Calculations on H1 Mo2 (I4₁/amd) (in the unit cell of V₂H) with DFT-HSE06 yield a calculated band gap of 0.0 eV.